DFT results

[RPBE] Re4As5S4 (F-43m, No. 216), (100) face: Ead of N using RPBE = 1.10 eV
[the study of adsorption in HSE06 (starting from r2SCAN's structures)] wurtzite-kesterite copper zinc silicon sulfide, (010) face: HSE06 adsorption energy of O = 2.00 eV, HSE06 adsorption energy of S = 1.06 eV, E_ads(O) − E_ads(S) (HSE06) = 0.94 eV